DFT results

| Crystal | Space group | Theory | Result |
|---|---|---|---|
| CaLa2Se4 | P2/m | r2SCAN+rVV10 | single-crystal elastic constant C46 4.3 GPa |
| NbSeO5 | P1 | r2SCAN+rVV10 | single-crystal elastic constant C11 86.5 GPa; single-crystal elastic constant C12 19.8 GPa; single-crystal elastic constant C13 22.4 GPa; single-crystal elastic constant C22 60.8 GPa; single-crystal elastic constant C23 36.3 GPa; single-crystal elastic constant C33 156 GPa |
| BaIrGa3 | Pm-3m | DFT-r2SCAN | single-crystal elastic constant C11 205 GPa; single-crystal elastic constant C12 25.7 GPa; single-crystal elastic constant C44 26.7 GPa |
| intermetallic ScRh6Ir | Fm-3m, #225 | DFT-r2SCAN | single-crystal elastic constant C11 396 GPa; single-crystal elastic constant C12 189 GPa; single-crystal elastic constant C44 180 GPa |
| scandium palladium germanide (Sc2PdGe) | P2_1/m, #11 | DFT-r2SCAN | single-crystal elastic constant C46 2.9 GPa |
| rubidium arsenate (Rb3AsO4) | Pnma, #62 | DFT-r2SCAN | single-crystal elastic constant C44 18.6 GPa; single-crystal elastic constant C55 16.0 GPa; single-crystal elastic constant C66 19.9 GPa |
| erbium platinum germanide (ErPtGe) | Pnma, #62 | DFT-r2SCAN | single-crystal elastic constant C11 200 GPa; single-crystal elastic constant C12 70.8 GPa; single-crystal elastic constant C13 82.6 GPa; single-crystal elastic constant C22 242 GPa; single-crystal elastic constant C23 142 GPa; single-crystal elastic constant C33 231 GPa |
| Ba3TaAs3O | Pnma | r2SCAN+rVV10 | single-crystal elastic constant C44 8.5 GPa; single-crystal elastic constant C55 16.1 GPa; single-crystal elastic constant C66 11.5 GPa |
| ordered ZnGa0.5Al2.5 | Cmcm, #63 | DFT-r2SCAN | single-crystal elastic constant C44 26.8 GPa; single-crystal elastic constant C55 20.8 GPa; single-crystal elastic constant C66 18.9 GPa |
| C8H6CrO4 | P-1, #2 | r2SCAN+rVV10 | single-crystal elastic constant C45 -1.7 GPa; single-crystal elastic constant C46 1.7 GPa; single-crystal elastic constant C56 -1.0 GPa |
| potassium ferrate (K2FeO4) | Pnma, #62 | r2SCAN+U | single-crystal elastic constant C44 9.5 GPa; single-crystal elastic constant C55 18.9 GPa; single-crystal elastic constant C66 17.5 GPa |
| Pt6AuZn | P4/mmm | DFT-r2SCAN | single-crystal elastic constant C11 287 GPa; single-crystal elastic constant C12 219 GPa; single-crystal elastic constant C13 205 GPa; single-crystal elastic constant C33 298 GPa; single-crystal elastic constant C44 62.5 GPa; single-crystal elastic constant C66 89.2 GPa |
| titanium tungsten molybdenum boride (Ti3WMo2B4) | Amm2, #38 | DFT-r2SCAN | single-crystal elastic constant C11 499 GPa; single-crystal elastic constant C12 138 GPa; single-crystal elastic constant C13 138 GPa; single-crystal elastic constant C22 491 GPa; single-crystal elastic constant C23 147 GPa; single-crystal elastic constant C33 500 GPa |
| intermetallic Ca2AgAu3Al4 | P-4m2, #115 | DFT-r2SCAN | single-crystal elastic constant C11 125 GPa; single-crystal elastic constant C12 50.7 GPa; single-crystal elastic constant C13 74.8 GPa; single-crystal elastic constant C33 128 GPa; single-crystal elastic constant C44 32.1 GPa; single-crystal elastic constant C66 26.5 GPa |
| FeCrN2 | I-42d | DFT-r2SCAN | single-crystal elastic constant C11 250 GPa; single-crystal elastic constant C12 160 GPa; single-crystal elastic constant C13 165 GPa; single-crystal elastic constant C33 254 GPa; single-crystal elastic constant C44 79.3 GPa; single-crystal elastic constant C66 71.1 GPa |
| Mg6InGa | C2/m | DFT-r2SCAN | single-crystal elastic constant C44 24.9 GPa; single-crystal elastic constant C55 19.3 GPa; single-crystal elastic constant C66 24.2 GPa; single-crystal elastic constant C15 -4.5 GPa; single-crystal elastic constant C25 0.0 GPa; single-crystal elastic constant C35 1.7 GPa |
| gadolinium hafnium oxide (Gd2HfO5) | C2/c, #15 | DFT-r2SCAN | single-crystal elastic constant C44 30.2 GPa; single-crystal elastic constant C55 57.3 GPa; single-crystal elastic constant C66 57.4 GPa; single-crystal elastic constant C15 16.8 GPa; single-crystal elastic constant C25 19.6 GPa; single-crystal elastic constant C35 -22.8 GPa |
| CrP2S7 | C2 | r2SCAN+rVV10 | single-crystal elastic constant C44 6.2 GPa; single-crystal elastic constant C55 2.3 GPa; single-crystal elastic constant C66 13.8 GPa; single-crystal elastic constant C15 1.2 GPa; single-crystal elastic constant C25 0.3 GPa; single-crystal elastic constant C35 -0.3 GPa |
| intermetallic Fe2Ni6Cu | C2/m, #12 | DFT-r2SCAN | single-crystal elastic constant C44 132 GPa; single-crystal elastic constant C55 79.1 GPa; single-crystal elastic constant C66 134 GPa; single-crystal elastic constant C15 40.9 GPa; single-crystal elastic constant C25 -5.6 GPa; single-crystal elastic constant C35 -40.7 GPa |
| platinum aluminum antimonide (Pt8Al2Sb) | C2/m, #12 | DFT-r2SCAN | single-crystal elastic constant C44 83.3 GPa; single-crystal elastic constant C55 38.5 GPa; single-crystal elastic constant C66 69.3 GPa; single-crystal elastic constant C15 -12.4 GPa; single-crystal elastic constant C25 -3.6 GPa; single-crystal elastic constant C35 -6.2 GPa |
| CI12Zr6 | R-3, #148 | r2SCAN+rVV10 | single-crystal elastic constant C15 0.7 GPa |
| barium yttrium protactinium oxide (Ba2YPaO6) | C2/m, #12 | DFT-r2SCAN | single-crystal elastic constant C46 0.2 GPa |
| Cs2S2O3·H2O | C2/m | DFT-r2SCAN | single-crystal elastic constant C11 37.3 GPa; single-crystal elastic constant C12 18.0 GPa; single-crystal elastic constant C13 7.9 GPa; single-crystal elastic constant C22 44.5 GPa; single-crystal elastic constant C23 10.7 GPa; single-crystal elastic constant C33 33.9 GPa |
| F4N2Sn | P-1, #2 | r2SCAN+rVV10 | single-crystal elastic constant C44 1.9 GPa; single-crystal elastic constant C55 4.2 GPa; single-crystal elastic constant C66 19.3 GPa; single-crystal elastic constant C14 0.2 GPa; single-crystal elastic constant C15 -0.4 GPa; single-crystal elastic constant C16 -0.5 GPa |